Simulation summary

| Crystal | Symmetry | experimental value | Theory | Result |
|---|---|---|---|---|
| Re₂SbO₆ | C2/c | - | DFT (r2SCAN) | calculated band gap 0.0 eV |
| KAs₂ | C2/m | KAs2 (phase not stated): formation enthalpy -127.2 kJ/mol (298 K) | r²SCAN+rVV10 | energy of formation -0.5 eV/atom |